First-principles data

formula  symmetry  system  method  remark  result
the gas-phase abstraction Ta(CH3O)5 + F → Ta(CH3O)4(HCHO) + HF  -  -  PW6B95-D3(BJ)//ωB97X-D3(BJ)  the same calculation in ωB97M-V missed its lab check on transition metals' reaction enthalpies  reaction enthalpy at 298 K -174.0 kJ/mol
solid Ca(dme)(C5H5)2  -  molecular crystal, space group Fdd2, 2 formula units per primitive cell  rev-vdW-DF2  this method missed its lab check on differences between like compounds  change in zero-point energy on sublimation -5.2 kJ/mol
a Si dangling bond (backed by two O and one Si) near the interface of SiO2 on Si(001) (model 2)  -  0.9 Å into the amorphous SiO2 from interface 1, total charge -1, reaction: Si-H → bare Si + H in a nearby bond  HSE06 hybrid DFT  one path at one site in one model; the bonds that change differ from those named; this method missed its lab check  energy of the final state relative to the neutral passivated site alone and an electron at the conduction edge of Si 2.81 eV
single Ir-for-Si substitution 5.1 Å under the mixed Si–Ti termination of Ti$_{5}$Si$_{3}$(0001)  -  -  BEEF-vdW on rescaled rev-vdW-DF2 geometries  the same calculation in rev-vdW-DF2 missed its lab check on pure metals; run without spin, though it may be magnetic  substitution energy (Ir taken from solid Ir, Si returned to solid Si) 0.82 eV
attack of aqueous HCl that severs the Zn–O bond of Zn(OH)(H$_{2}$O)$_{2}$–OIn(OH)$_{2}$(H$_{2}$O) (a molecular model of indium, gallium, zinc or tin oxides such as IGZO or ITO)  -  pathway with the new ligand coordinating to the metal first, 3 additional explicit waters, preformed etchant complex at 1 mol/L  ωB97M-V/C-PCM//B3LYP-D4  this method missed its lab check; the change with temperature is unreliable; the metal has fewer neighbors than in many solids, so may react far more easily than its film; the metal may hold too few waters; ωB97M-V's barriers on metals are below measured ones; forms with a further bridge, which can be much lower, were left out  log10 of the Eyring rate per bond in s⁻¹ (80 °C, 1 mol/L of preassociated etchant) 6.9
W$_{2}$C  P-31m, trigonal  Mg at an interstitial site  r2SCAN meta-GGA  not checked against measurements  solution energy (against bulk Mg) 5.66 eV
reaction of SiBr$_{3}$F with HF to form SiBr$_{2}$F$_{2}$ and HBr in the gas phase  -  -  ωB97X-D3(BJ)  -  reaction entropy at 298 K and 1 bar 6.4 J/(mol K); zero-point contribution to the reaction enthalpy -3.7 kJ/mol
gaseous Cr(CO)4(PMe3)  -  name: tetracarbonyl(trimethylphosphine)chromium  ωB97M-V//ωB97X-D3(BJ)  -  C 2p share of the extra electron's orbital in the relaxed anion 36 %; Cr 3d share of the extra electron's orbital in the relaxed anion 33 %; O 2p share of the extra electron's orbital in the relaxed anion 16 %; share of the extra electron's orbital in the relaxed anion that lies outside the free atoms' occupied shells 6 %; root-mean-square radius of the extra electron's orbital in the relaxed anion 2.0 Å
Si  Fd-3m, cubic  Nb substituting for Si at an undissociated screw dislocation, Burgers vector 1/2⟨110⟩, line along ⟨110⟩, core structure: glide set, reconstructed with a double period, one defect per 15.4 Å of line  r2SCAN meta-GGA  -  distance from Nb to its nearest atom (in the bulk, charge 0) 2.51 Å; Löwdin charge of Nb (in the bulk, charge 0) 0.60 e; Hirshfeld moment of Nb (in the bulk, charge 0) 0.73 μB; relaxation volume (in the bulk, charge 0) 10.0 Å³
aqueous equilibrium [CeF4(H2O)3]⁻ ⇌ [CeF4(OH)(H2O)]²⁻ + H2O + H⁺  -  -  PBE0-D3(BJ)/SMD//B3LYP-D4 with 12 explicit outer waters  the same calculation in ωB97M-V/SMD missed its lab check; the method's mean absolute error on like measurements is 2.2 log units  pKa at 25 °C 9.6
AuAl2  Fm-3m  neutral Al vacancy  r2SCAN meta-GGA  not checked against measurements  formation energy (against bulk Al) 1.90 eV
Ga(C$_{2}$H$_{5}$)$_{3}$ + GeH$_{4}$ → GaH(C$_{2}$H$_{5}$)$_{2}$ + GeH$_{3}$CH$_{2}$CH$_{3}$ (gas-phase ligand exchange)  -  -  transition-state theory with Eckart tunneling on ωB97M-V//ωB97X-D3(BJ)  not checked against measurements  log10 of the reaction probability per collision (100 °C, high-pressure limit) -23.3; log10 of the reaction probability per collision (200 °C, high-pressure limit) -19.4; log10 of the reaction probability per collision (300 °C, high-pressure limit) -16.8; log10 of the reaction probability per collision (400 °C, high-pressure limit) -14.9
reaction Si2H6* → 2 SiH3* on Ru/Si-terminated CsCl-type RuSi(110) precovered with 3.1 PF3 per nm²  -  slab cell with a surface area of 0.97 nm²  harmonic transition-state theory on rev-vdW-DF2  this method missed its lab check on clean surfaces' barriers; the barrier may be too low, as DFT didn't follow the whole path  log10 of the backward rate constant in s⁻¹ (300 °C, per site at unit coverages) 1.0; log10 of the reaction probability per collision from the gas (300 °C, if the layer doesn't block it) 0.0
gaseous SeH(CF3)  -  name: hydrido(trifluoromethyl)selenium  binary-encounter-Bethe (BEB) theory on G0W0 levels//ωB97X-D3(BJ)  not checked against measurements  electron-impact ionization rate coefficient (Maxwellian electrons, kT = 2 eV) 1.6e-16 m³/s; electron-impact ionization rate coefficient (Maxwellian electrons, kT = 3 eV) 1.3e-15 m³/s; electron-impact ionization rate coefficient (Maxwellian electrons, kT = 5 eV) 9.1e-15 m³/s; electron-impact ionization rate coefficient (Maxwellian electrons, kT = 10 eV) 5.2e-14 m³/s
monoclinic HfO2  P21/c  Ca on Hf's site next to Si on Hf's site, charge -1, spin 1/2, about C1 symmetry, nucleus: O with 1 O at 2.10 Å and 3 Hf at 2.10 to 2.15 Å, 2.1 Å from the atom with the most spin  r²SCAN on HSE06 geometries  this charge is never the stable one  quadrupole coupling eQVzz/h of ¹⁷O -6.18 MHz; net spin on the atom (in its Voronoi cell) 0.462 electrons
Sr$_{4}$Ti$_{3}$O$_{10}$ in the Ruddlesden-Popper structure with 1 substitutional Pb on the Sr sublattice per 2-formula-unit cell  -  cell and ions fully relaxed at 0 GPa, P1  HSE06 on r²SCAN+rVV10 geometries  not checked against measurements  calculated band gap 2.58 eV